First-principles data

t-ZrO2:Sr (P42/nmc) with 6.25% Sr on the cation sublattice and 3.12% charge-compensating V_O on the O sublattice, film constrained in plane to the (111) net of the polar phase, biaxially strained by +2%, own lowest-energy orientation, alloy modeled by one Zr30Sr2O62 SQS
functional: r2SCAN+rVV10
remark: not checked against measurements
computed band gap (counting any defect levels): 4.36 eV

polar orthorhombic HfO2 (space group 29) with cation-site Gd at 6.25% and compensating O vacancies on 1.56% of the O sublattice, film constrained in plane to the (001) net of the polar phase, biaxially strained by -3%, own lowest-energy orientation, alloy modeled by one Hf30Gd2O63 SQS
functional: DFT-LDA
remark: not checked against measurements; 4f levels left out
computed band gap (counting any defect levels): 3.38 eV

wz-Al0.75Sc0.25N:Ca,Si with 4.17% Ca and 4.17% Si as percentages of all cation sites, cell relaxed to zero stress, single Al32Sc12Si2Ca2N48 SQS, lowest-energy polarization inversion path found with no imposed uniformity, 48 f.u.
functional: HSE06 on r2SCAN+rVV10 geometries
computed band gap (at the transition state): 4.01 eV

an antiparallel bilayer of GaSe-type AlS in AbbA CbbC stacking, sites lettered from the bottom, anions in capitals
functional: r2SCAN+rVV10
remark: not checked against measurements
computed band gap: 2.15 eV

(Ca, Hf) co-substituted perovskite SrTiO3 (6 Ca on Sr sites and 6 Hf on Ti sites per 8 formula units), space group P1, single quasi-random configuration, relaxed stress-free cell
functional: r2SCAN+rVV10
remark: not checked against measurements
computed band gap: 3.62 eV

rutile TiO2 with 3 P for Ti and 1 Li for Ti in 16 formula units, lowest arrangement found, stress-free, space group P1
functional: DD-PBE0 on r2SCAN+rVV10 geometries
remark: not checked against measurements; the rutile cell can't hold a distortion that may lower it
computed band gap: 3.89 eV

polar orthorhombic (Pca21) ZrO2 with Mg on 3.12% of the cation sites and Mo on 3.12% of the cation sites, stress-free, one quasi-random Zr30MgMoO64 cell
functional: HSE06 on r2SCAN+rVV10 geometries
remark: not checked against measurements
computed band gap (counting any defect levels): 3.08 eV

Pca2₁ Hf0.5Zr0.5O2 with Y on 6.25% and Ta on 6.25% of the cation sites, uniform cation-plane-crossing switching path through Pbcm (oxygen crosses), (001) film, ε_biax = 0%, one quasirandom Hf14Zr14Y2Ta2O64 cell
functional: HSE06 on r2SCAN+rVV10 geometries
computed band gap (at the transition state): 5.27 eV